First-principles data

r2SCAN molecular dynamics predicts that one impact of a neutral 50 eV Ar atom on p(2×2)-reconstructed clean Si(100) with buckled dimers (normally incident on a substrate at 0 K, aimed 0.1 Å off the outermost silicon atom, along a line 0.10 Å from top-layer silicon and 1.82 Å from silicon 1.4 Å beneath the top, depths from the outermost substrate atom, negative on the vacuum side) (remark: one trajectory, not a mean) has a slab kinetic energy at 33.1 fs of 43.82 eV, a slab kinetic energy at 65.4 fs of 34.11 eV, a slab kinetic energy at 148.3 fs of 8.70 eV, a slab kinetic energy at 226.3 fs of 7.05 eV, a slab kinetic energy at 283.3 fs of 7.43 eV and a slab kinetic energy at 337.3 fs of 5.76 eV.